First-principles data

We ran HSE06 hybrid DFT on a substitutional Co impurity at the Ga site in chalcopyrite AgGaSe2 and found that its charge-state transition level (0/-) referenced to the VBM is 0.05 eV and its charge-state transition level (0/-) under the CBM is 1.35 eV.
When the (001) surface of chalcostibite CuSbS2 (Pnma) (ending in Sb over S) is calculated with r²SCAN+rVV10, the surface energy σ is 0.4 J/m^2.
We ran r²SCAN+rVV10 with HSE06 band edges on an interstitial H atom in ordered Mg0.5Hg0.5Te (I-42d) and found that its charge-state transition level (+/-) referenced to the VBM is 1.09 eV and its charge-state transition level (+/-) under the CBM is 0.54 eV.
When the (10-10) face of ScAl3 (P63/mmc) (2 Al termination above Sc2Al2) is calculated with r2SCAN meta-GGA, the work function φ is 4.1 eV.
When the (0 1 0) face of Ca3Zn2Sn4 (C2/m) (Ca3Zn2Sn4 termination above Ca3Zn2Sn4) is calculated with r2SCAN meta-GGA, the outward displacement of the outermost Zn atoms relative to the slab centre is -0.15 Å and the outward displacement of the outermost Sn atoms relative to the slab centre is 0.23 Å.
When the (1 1 0) face of alpha-MgH2 (P42/mnm) (H termination above Mg2H2, from the bulk band edges) is calculated with r2SCAN meta-GGA, the EA is 2.5 eV.
We ran r²SCAN+U on a random solid solution of Sr2V0.25Cr0.75O4 (I4/mmm) and found that its cell volume per atom is 13 A^3/atom.
When the (1 0 1) face of LaMg4Pd (Pmma) (La termination above Mg) is calculated with r2SCAN meta-GGA, the work function φ is 2.9 eV.
We ran HSE06 hybrid DFT on the (1 0 0) face of PbGaO(BO3) (Pnma) (O (out of 3 O) termination above B, 2 O (out of 3 O) and O, from the bulk band edges) and found that its E_vac − E_VBM is 7.8 eV.
We ran r²SCAN with HSE06 band edges on a missing Si atom in orthorhombic Sr2Si (Pnma) (in the growth that favours it most) (remark: further charges may be stable) and found that its defect formation energy at mid-gap is 0.29 eV.
When a random solid solution of SrAl2In2 (I4/mmm) is calculated with r2SCAN meta-GGA, the cell volume per atom is 25 A^3/atom.
We ran HSE06 hybrid DFT on the (010) surface of K2Mo2O7 (P-1) (ending in 2 O over K, from the bulk band edges) and found that its EA is 3.4 eV.
We ran r²SCAN+rVV10 on the (1 1 4) face of AgAl3As2Te2 (P-4m2) (AlAsTe termination above AgAl, from the bulk band edges) and found that its E_vac − E_VBM is 5.0 eV.
When a substitutional F impurity at the S site complexed with an interstitial H atom in molybdenite (MoS2) (P63/mmc) is calculated with r2SCAN meta-GGA, the binding energy of the complex (positive means attraction) for F_S• + H_i• ⇌ (F_S–H_i)•• is -0.12 eV, the binding energy of the complex (positive means attraction) for F_S× + H_i× ⇌ (F_S–H_i)× is 1.07 eV and the binding energy of the complex (positive means attraction) for F_S× + H_i′ ⇌ (F_S–H_i)′ is 1.06 eV.
We ran r2SCAN meta-GGA on a dilute As impurity in YAg2Si2 (I4/mmm) (remark: it replaces Si; with a chemical potential of -0.17 eV for the replaced atom) and found that its solution enthalpy referenced to the pure solute element is -0.22 eV.
When the (0001) face of La2OSeF2 (R-3m) (F termination above F and La) is calculated with r2SCAN meta-GGA, the surface energy σ is 0.7 J/m^2.